First-principles data

According to DFT (PBEsol), Sn₆CuTeSe (P6̄, hexagonal) has a density of states within about 0.2 eV of the Fermi energy of 0.458 states/eV per atom.
At the r2SCAN+rVV10 level, Mo₃Ru₃AgAl (Pmm2, orthorhombic) (shear strain of +4.5% between the [010] and [001] directions) shows a density of states within about 0.2 eV of the Fermi energy of 0.884 states/eV per atom, a strain energy E_s of 4.743 meV atom⁻¹ and a shear component of the stress tensor of 2.216 GPa.